Simulation summary

At the HSE06 level, monoclinic Pb3Sn2CdTe6 [C2/m] shows a calculated minimum direct band gap of 0.918 eV.
According to M08-SO, monoclinic CdZrSi2O7 [C2] has a calculated minimum direct band gap of 8.533 eV and a median optical excitation energy of 15.46 eV.
According to PBEsol, a sheet of AlSe has a calculated minimum direct band gap of 2.601 eV.
At the LDA level, tetragonal CsK2InBr4 [I4/mmm] (at a pressure of 4 GPa) shows a calculated minimum direct band gap of 2.090 eV.
At the HSEsol level, monoclinic zinc tungstate (uniaxially strained by +2% along [001]) shows a calculated minimum direct band gap of 4.384 eV.
At the HSE06 level, Ca2SrAl2As4 [C2/m] (+6.75% shear strain between [001] and [010]) shows a calculated minimum direct band gap of 0.647 eV.
At the optB86b-vdW level, C18H12N4 [P-1] shows a calculated minimum direct band gap of 1.625 eV.
According to B3PW91, ZrHgS2 [R-3m] has a calculated minimum direct band gap of 1.155 eV.
According to HSE06, rhombohedral ordered Cd0.375Hg0.125Zn0.5Se [R3m] has a calculated minimum direct band gap of 1.130 eV.
According to r²SCAN+SOC, rhombohedral Lu8O8H7F [R3m] has a calculated minimum direct band gap of 3.443 eV.
At the B3PW91 level, monoclinic Cs4CuAgAs2 [C2/m] shows a calculated minimum direct band gap of 2.106 eV.
At the HSE06 level, cubic BaSrAgP [F-43m] (remark: doubtful) shows a calculated minimum direct band gap of 0.983 eV.